First-principles data

Q: What does DFT (r2SCAN) give for polar orthorhombic (Pca21) ZrO2 with Ce on 3.12% of the cation sites (stress-free, one quasi-random Zr31CeO64 cell, single domain, axis 1 the long one and 3 along the polarization as counted from fluorite) (remark: not checked against measurements)?
A: The elastic constant C44 is 85 GPa, the elastic constant C55 is 81 GPa and the elastic constant C66 is 118 GPa.

Q: What does r2SCAN+rVV10 give for polar orthorhombic (Pca21) HfO2 with Al on 6.25% of the cation sites and compensating vacancies on 1.56% of the O sites ((001) film at 0% biaxial strain, one quasi-random Hf30Al2O63 cell, single domain, axis 1 the long one and 3 along the polarization as counted from fluorite) (remark: not checked against measurements)?
A: The elastic constant C44 is 75 GPa, the elastic constant C55 is 63 GPa and the elastic constant C66 is 107 GPa.

Task: estimate the DFT (LDA) result for polar o-ZrO2 with 6.25% of the cations replaced by Ga and 1.56% of the O sites left vacant as compensation (biaxially strained (-3%) (001) film, one Zr30Ga2O63 special quasi-random supercell, monodomain state, direction 1 the long axis and direction 3 the polar axis, with P measured from fluorite) (remark: not checked against measurements).
Answer: elastic constant C44 72 GPa, elastic constant C55 77 GPa and elastic constant C66 127 GPa

Task: estimate the DFT (LDA) result for Pca2_1 ZrO2:(Gd,Si) with 6.25% Gd and 3.12% Si on the cation sublattice and 1.56% charge-compensating V_O on the O sublattice (no applied stress, random alloy modelled by one Zr29Gd2SiO63 SQS, single-domain, axis convention: 1 the longest axis, 3 parallel to P on the fluorite-referenced branch) (remark: not checked against measurements).
Answer: elastic constant C44 68 GPa, elastic constant C55 65 GPa and elastic constant C66 103 GPa

Q: What does DFT (PBEsol) give for polar orthorhombic (Pca21) Hf0.5Zr0.5O2 with Ce on 6.25% of the cation sites (biaxially strained (-3%) (111) film, one Hf15Zr15Ce2O64 special quasi-random supercell, monodomain state, direction 1 the long axis and direction 3 the polar axis, with P measured from fluorite) (remark: not checked against measurements)?
A: The elastic constant C44 is 82 GPa, the elastic constant C55 is 89 GPa and the elastic constant C66 is 127 GPa.

Task: estimate the DFT (PBEsol) result for polar orthorhombic (Pca21) Hf0.5Zr0.5O2 with Al on 12.5% of the cation sites, Ce on 6.25% of the cation sites and compensating vacancies on 3.12% of the O sites (stress-free, one quasi-random Hf13Zr13Al4Ce2O62 cell, single domain, axis 1 the long one and 3 along the polarization as counted from fluorite) (remark: not checked against measurements).
Answer: elastic constant C44 63 GPa, elastic constant C55 50 GPa and elastic constant C66 80 GPa

Task: estimate the r2SCAN+rVV10 result for polar orthorhombic (Pca21) HfO2 with Be on 9.38% of the cation sites and compensating vacancies on 4.69% of the O sites (stress-free, one quasi-random Hf29Be3O61 cell, single domain, axis 1 the long one and 3 along the polarization as counted from fluorite) (remark: not checked against measurements; the polar phase is strongly distorted; a more distorted form of the stress-free polar phase is lower).
Answer: elastic constant C44 68 GPa, elastic constant C55 62 GPa and elastic constant C66 87 GPa

Q: What does DFT (LDA) give for polar orthorhombic (Pca21) HfO2 with La on 6.25% of the cation sites and Mo on 3.12% of the cation sites (no applied stress, random alloy modelled by one Hf29La2MoO64 SQS, single-domain, axis convention: 1 the longest axis, 3 parallel to P on the fluorite-referenced branch) (remark: not checked against measurements)?
A: The elastic constant C44 is 90 GPa, the elastic constant C55 is 89 GPa and the elastic constant C66 is 127 GPa.

Task: estimate the DFT (r2SCAN) result for polar orthorhombic (Pca21) Hf0.5Zr0.5O2 with Ti on 6.25% of the cation sites (biaxially strained (-1%) (001) film, one Hf15Zr15Ti2O64 special quasi-random supercell, monodomain state, direction 1 the long axis and direction 3 the polar axis, with P measured from fluorite) (remark: not checked against measurements).
Answer: elastic constant C44 91 GPa, elastic constant C55 88 GPa and elastic constant C66 135 GPa

Q: What does DFT (r2SCAN) give for Mg-doped polar orthorhombic (Pca2_1) Hf0.5Zr0.5O2 with Mg on 3.12% of cation sites, compensating vacancies on 1.56% and uncompensated vacancies on 3.12% of the O sites (no applied stress, random alloy modelled by one Zr16Hf15MgO61 SQS, single-domain, axis convention: 1 the longest axis, 3 parallel to P on the fluorite-referenced branch) (remark: not checked against measurements)?
A: The elastic constant C44 is 77 GPa, the elastic constant C55 is 73 GPa and the elastic constant C66 is 111 GPa.

Q: What does DFT (LDA) give for polar o-Hf0.5Zr0.5O2 with 3.12% of the cations replaced by Zn and 1.56% of the O sites left vacant as compensation (biaxially strained (0%) (111) film, one Zr16Hf15ZnO63 special quasi-random supercell, monodomain state, direction 1 the long axis and direction 3 the polar axis, with P measured from fluorite) (remark: not checked against measurements)?
A: The elastic constant C44 is 83 GPa, the elastic constant C55 is 86 GPa and the elastic constant C66 is 123 GPa.

Q: What does r2SCAN+rVV10 give for polar orthorhombic (Pca21) ZrO2 with Y on 12.5% of the cation sites and W on 6.25% of the cation sites (no applied stress, random alloy modelled by one Zr26Y4W2O64 SQS, single-domain, axis convention: 1 the longest axis, 3 parallel to P on the fluorite-referenced branch) (remark: not checked against measurements)?
A: The elastic constant C44 is 81 GPa, the elastic constant C55 is 74 GPa and the elastic constant C66 is 106 GPa.

Task: estimate the DFT (PBEsol) result for Pca2_1 HfO2:(Al,Y) with 6.25% Al and 6.25% Y on the cation sublattice and 3.12% charge-compensating V_O on the O sublattice (no applied stress, random alloy modelled by one Hf28Al2Y2O62 SQS, single-domain, axis convention: 1 the longest axis, 3 parallel to P on the fluorite-referenced branch) (remark: not checked against measurements; the polar phase is strongly distorted).
Answer: elastic constant C44 61 GPa, elastic constant C55 3 GPa and elastic constant C66 71 GPa

Task: estimate the DFT (LDA) result for Pca2_1 HfO2:(La,Gd) with 3.12% La and 3.12% Gd on the cation sublattice and 1.56% charge-compensating V_O on the O sublattice (no applied stress, random alloy modelled by one Hf30LaGdO63 SQS, single-domain, axis convention: 1 the longest axis, 3 parallel to P on the fluorite-referenced branch) (remark: not checked against measurements).
Answer: elastic constant C44 91 GPa, elastic constant C55 92 GPa and elastic constant C66 127 GPa

Q: What does DFT (PBEsol) give for polar o-Hf0.75Zr0.25O2 with 6.25% of the cations replaced by Sc and 1.56% of the O sites left vacant as compensation (no applied stress, random alloy modelled by one Hf23Zr7Sc2O63 SQS, single-domain, axis convention: 1 the longest axis, 3 parallel to P on the fluorite-referenced branch) (remark: not checked against measurements)?
A: The elastic constant C44 is 82 GPa, the elastic constant C55 is 83 GPa and the elastic constant C66 is 119 GPa.

Task: estimate the DFT (r2SCAN) result for polar orthorhombic (Pca21) ZrO2 with La on 6.25% of the cation sites, Ce on 3.12% of the cation sites and compensating vacancies on 1.56% of the O sites (stress-free, one quasi-random Zr29La2CeO63 cell, single domain, axis 1 the long one and 3 along the polarization as counted from fluorite) (remark: not checked against measurements).
Answer: elastic constant C44 77 GPa, elastic constant C55 66 GPa and elastic constant C66 99 GPa